Calculated properties

PtAl2 (Fm-3m), fluorite-type structure, in tension along [110], other stresses relaxed by r2SCAN (remark: past the first instability in r2SCAN) → Pt-Al bond length (most elongated bond of this type) under a tensile strain of 20% 2.839 Å, Pt-Al bond length (most elongated bond of this type) under a tensile strain of 21.2% 2.861 Å, Pt-Al bond length (most elongated bond of this type) under a tensile strain of 21.9% 2.873 Å